First-principles data

1. low-density a-InGaZnO4 (ρ = 5.24 g/cm³), O atom (neighbours Ga at 1.85 Å (which has 4 O), Zn at 1.91 Å (3 O), Zn at 2.06 Å (4 O), Zn at 2.08 Å (3 O); 3.04 Å from the defect) at an O vacancy (charge 0; the missing O was bonded to 1 Ga and 3 Zn; nearest metals Ga at 1.6 Å, Zn at 1.7 Å, Zn at 2.5 Å, Zn at 2.6 Å and Zn at 3.7 Å): r²SCAN (remark: not checked against measurements; a learned potential made the glass; with the core hole its sign may differ) initial-state O 1s binding-energy shift (relative to its element's mean in the defect-free film) 0.58 eV, initial-state O 1s binding-energy shift (relative to the same atom without the defect) 0.57 eV